GeSiW (001) surface (Cmcm), 4.6 Å film by PW91 => calculated band gap 0.00 eV